crystal, space group, functional, electronic permittivity, refractive index, birefringence, reflectance below the gap, electronic polarisability [Å³ per formula unit]
Y2MgVO6, "P2_1/c, no. 14", HSE, 4.35, 2.09, 0.031, 0.124, 14.0